Simulation summary

compound & space group & case & functional & remark & result \\
\hline
Y3AsS2 & P-3m1, #164 & lattice parameters set to Sc3AsS2 values & r²SCAN & - & avg. NN distance r_NN 2.641 Å; average distance from the Y site to its 6 nearest neighbors 2.651 Å \\
copper selenophosphate & P-43m, #215 & - & TPSS & - & mean density of states in a window of roughly ±0.2 eV centred on E_F 0.356 states/eV per atom \\
Th3Te3H3IBr2 & Cm, #8 & - & r2SCAN+rVV10 & - & formation enthalpy -1.44 eV/atom \\
Ru3NbB & Pm-3m, #221 & - & HSE06 & - & average volume per atom 13.0 Å³ per atom \\
AlAg5 & P4/mmm, #123 & -0.75% strain applied along the [100] axis & r²SCAN & - & mean density of states in a window of roughly ±0.2 eV centred on E_F 0.271 states/eV per atom; total energy per atom referenced to zero strain 0.255 meV/atom; uniaxial tensile stress (negative in compression) -0.796 GPa \\
Li2Ga2S2TeSe & C2 & - & optB88-vdW & doubtful: it includes the strain energy of another functional's geometry & mixing energy relative to LiGaSTe and LiGaSSe in the I212121 structure 3.023 meV/atom \\
CaPtWO6 & P312 & on the lattice of SrPtWO6 & r²SCAN & without LO-TO splitting & highest Γ-point phonon frequency 740 cm-1 \\
ordered InAs0.75P0.25 & Cm, #8 & - & r²SCAN & - & formation enthalpy -0.38 eV/atom \\
Zn3Cd2MgSe6 & P3m1, #156 & - & MN15-L & - & directionally averaged hole effective mass (harmonic mean) 0.440 m_e \\
AlGa2AsSb2 & Imm2, #44 & - & HSE06 & doubtful & m_e* 0.07 m_e \\
LuFrSe2 & R-3m, #166 & +0.8% (10-10) biaxial strain & PBEsol & - & static dielectric constant ε_0 14.2 \\
TiRh2 & Cmmm & - & r²SCAN & - & mean density of states in a window of roughly ±0.2 eV centred on E_F 0.650 states/eV per atom \\
AlRh2Mg & Fm-3m, #225 & - & r²SCAN & without LO-TO splitting & highest Γ-point phonon frequency 346 cm-1 \\
SnIn & P4/mmm, #123 & - & PBEsol & without LO-TO splitting & highest Γ-point phonon frequency 96 cm-1 \\
Sn2ZrSe4Te2 & P3m1, #156 & - & TM & - & mean density of states in a window of roughly ±0.2 eV centred on E_F 0.165 states/eV per atom \\
Cd2Mg3SSe4 & R3m & - & PBEsol & - & calculated energy band gap 1.32 eV \\
1T-HfSe2 & P-3m1 & -1% uniaxial strain along [0001] & SCAN+rVV10 & - & total energy per atom referenced to zero strain 0.409 meV/atom; uniaxial tensile stress (negative in compression) -0.399 GPa \\
antiperovskite SnSc3C & - & - & PET-OMat-S (machine-learned potential) & - & formation enthalpy -0.81 eV/atom \\
Cd3ZnS3Te & Pm & -1% biaxial strain in the (010) plane & LDA & - & calculated energy band gap 0.75 eV \\
Mg7S2Se2Te3 & C2/m & - & PBEsol & without LO-TO splitting & highest Γ-point phonon frequency 298 cm-1 \\
ordered Hg0.75Cd0.25Se0.5Te0.5 & Pmm2, #25 & - & PET-OMat-S (machine-learned potential) & - & incompressibility 37 GPa \\
CsKSn2O3 & C2 & on the lattice of CsKPb2O3 & r²SCAN & - & lowest optical phonon frequency at Γ (imaginary shown as negative) 36.62 cm-1; average ε_∞ 4.131; mean long-wavelength refractive index 2.033 \\
WV3C4 & Amm2 & - & PBEsol & - & mean density of states in a window of roughly ±0.2 eV centred on E_F 0.748 states/eV per atom; Voigt–Reuss–Hill shear modulus 57.86 GPa; Young's modulus E in the Hill approximation 160.1 GPa; VRH Poisson's ratio 0.383; longitudinal sound speed in the polycrystalline material 6.643 km/s; polycrystalline transverse sound velocity 2.888 km/s \\
SrN3Br & P21/m, #11 & - & HSE06 & - & calculated energy band gap 5.20 eV \\